{"compound": "tetragonal LiBiTe₂", "space_group": "P4mm, tetragonal", "method": "r²SCAN", "formation energy [eV atom⁻¹]": -0.54}